DFT results

formula; space group; case; theory; density of states within about 0.4 eV of the Fermi level [states/eV per atom]
Ti4HfC2N3; C2/m; neutral N monovacancy (next to 1 Hf and 5 Ti), supercell of 30 atoms; HISS; 0.245